{"compound": "LiCuAg6O4", "space_group": "C2, no. 5", "system": "(010) in-plane biaxial strain of +2%, no out-of-plane cell relaxation", "method": "MACE-MPA-0+D3(BJ) (machine-learned potential)", "remark": "doubtful", "energy relative to the unstrained cell [meV/atom]": 6.746, "mean in-plane stress, positive in tension [GPa]": 3.630}
{"compound": "La2Pt3Pd3", "space_group": "P-4m2, no. 115", "system": "(100)-plane biaxial strain: +2%", "method": "PET-OMAD-S (machine-learned potential)", "remark": "doubtful", "energy relative to the unstrained cell [meV/atom]": -4.928, "mean in-plane stress, positive in tension [GPa]": 1.151}
{"compound": "W2MoO9", "space_group": "Cmmm, no. 65", "system": "(010)-plane biaxial strain: -1%", "method": "PBE", "energy relative to the unstrained cell [meV/atom]": 4.747, "mean in-plane stress, positive in tension [GPa]": -4.851}
{"compound": "Hf2ZrTi2N5", "space_group": "Imm2", "system": "+1.6% biaxial strain in the (100) plane, other dimensions held", "method": "MACE-MPA-0 (machine-learned potential)", "energy relative to the unstrained cell [meV/atom]": 10.28, "mean in-plane stress, positive in tension [GPa]": 8.950}
{"compound": "MnFeB8", "space_group": "P2/m", "system": "-3% uniaxial strain along [001], other dimensions held", "method": "PBE", "remark": "doubtful", "energy relative to the unstrained cell [meV/atom]": 18.52}
{"compound": "Pb2ZrTiO6", "space_group": "Pmm2", "system": "+0.5% biaxial strain in the (001) plane", "method": "MACE-MPA-0 (machine-learned potential)", "energy relative to the unstrained cell [meV/atom]": 0.155, "mean in-plane stress, positive in tension [GPa]": 0.330}
{"compound": "Mg2GeSiN4", "space_group": "Pc", "system": "+1.5% uniaxial strain along [001], other dimensions held", "method": "PBE", "energy relative to the unstrained cell [meV/atom]": 2.141, "uniaxial stress, positive in tension [GPa]": 4.151}
{"compound": "VW2", "space_group": "Fmmm, no. 69", "system": "(001)-plane biaxial strain: -0.8%", "method": "MACE-MPA-0 (machine-learned potential)", "energy relative to the unstrained cell [meV/atom]": 3.162, "mean in-plane stress, positive in tension [GPa]": -4.158}
{"compound": "Pb3SnSeTe3", "space_group": "P4/mmm, no. 123", "system": "uniaxial [110] strain of -0.5%", "method": "PET-OMAD-S (machine-learned potential)", "energy relative to the unstrained cell [meV/atom]": 0.282, "uniaxial stress, positive in tension [GPa]": -0.579}
{"compound": "Pb2TiSnO6", "space_group": "Pmm2", "system": "+1% biaxial strain in the (010) plane", "method": "MACE-MPA-0 (machine-learned potential)", "energy relative to the unstrained cell [meV/atom]": 1.445, "mean in-plane stress, positive in tension [GPa]": 1.635}
{"compound": "Ba2MnCdO4", "space_group": "P4/mmm", "system": "-1.2% biaxial strain in the (001) plane", "method": "PBEsol", "remark": "doubtful", "energy relative to the unstrained cell [meV/atom]": 3.080}
{"compound": "RbLaF4", "space_group": "R-3m", "system": "+1.6% biaxial strain in the (0001) plane, other dimensions held", "method": "MACE-MPA-0+D3(BJ) (machine-learned potential)", "energy relative to the unstrained cell [meV/atom]": 3.789, "mean in-plane stress, positive in tension [GPa]": 1.888}
{"compound": "RbLiF2", "space_group": "C2/c, no. 15", "system": "+2.4% strain along [100], no Poisson relaxation", "method": "PBEsol", "energy relative to the unstrained cell [meV/atom]": 1.671, "uniaxial stress, positive in tension [GPa]": 1.416}
{"compound": "HgZn4Se4Te", "space_group": "Imm2, no. 44", "system": "(001)-plane biaxial strain: +2.4%", "method": "PET-OMAD-S (machine-learned potential)", "energy relative to the unstrained cell [meV/atom]": 5.379, "mean in-plane stress, positive in tension [GPa]": 1.432}
{"compound": "La3Ag3Si2Ge", "space_group": "P-6", "system": "+1% biaxial strain in the (0001) plane", "method": "PBEsol", "energy relative to the unstrained cell [meV/atom]": 1.437, "mean in-plane stress, positive in tension [GPa]": 1.097}
{"compound": "C15 ZrV2", "system": "(110) in-plane biaxial strain of +1%, no out-of-plane cell relaxation", "method": "SevenNet-l3i5 (machine-learned potential)", "energy relative to the unstrained cell [meV/atom]": 2.765, "mean in-plane stress, positive in tension [GPa]": 2.595}
{"compound": "In6Ga2Te7S", "space_group": "Amm2", "system": "-1% uniaxial strain along [100]", "method": "PBEsol", "energy relative to the unstrained cell [meV/atom]": 0.578, "uniaxial stress, positive in tension [GPa]": -0.647}
{"compound": "NaLaTi2O6", "space_group": "I-42m, no. 121", "system": "(001)-plane biaxial strain: +1.2%", "method": "SevenNet-0 (machine-learned potential)", "energy relative to the unstrained cell [meV/atom]": 2.898, "mean in-plane stress, positive in tension [GPa]": 3.264}
{"compound": "L10 NiFe", "system": "(100)-plane biaxial strain: +1.5%", "method": "SevenNet-l3i5 (machine-learned potential)", "energy relative to the unstrained cell [meV/atom]": 5.721, "mean in-plane stress, positive in tension [GPa]": 5.432}
{"compound": "TiBiFe2O6", "space_group": "R3", "system": "+1% biaxial strain in the (0001) plane", "method": "CHGNet 0.3.0 (machine-learned potential)", "energy relative to the unstrained cell [meV/atom]": 1.514, "mean in-plane stress, positive in tension [GPa]": 2.003}
{"compound": "BaNiSe2", "space_group": "R-3m, no. 166", "system": "(0001)-plane biaxial strain: -1%", "method": "SevenNet-l3i5 (machine-learned potential)", "energy relative to the unstrained cell [meV/atom]": 1.087, "mean in-plane stress, positive in tension [GPa]": -0.696}
{"compound": "SnGeO4", "space_group": "Cmmm, no. 65", "system": "+2.4% strain along [010], no Poisson relaxation", "method": "r²SCAN", "energy relative to the unstrained cell [meV/atom]": 7.963, "uniaxial stress, positive in tension [GPa]": 10.16}
{"compound": "Cu6GaBi", "space_group": "P-6m2", "system": "+1% biaxial strain in the (0001) plane, other dimensions held", "method": "PET-OMat-S (machine-learned potential)", "energy relative to the unstrained cell [meV/atom]": 1.699, "mean in-plane stress, positive in tension [GPa]": 1.831}
{"compound": "CoPt2Ni", "space_group": "Cmmm, no. 65", "system": "(100) in-plane biaxial strain of +1.5%, no out-of-plane cell relaxation", "method": "EAM (force field)", "remark": "not the ground state", "energy relative to the unstrained cell [meV/atom]": 8.504, "mean in-plane stress, positive in tension [GPa]": 6.942}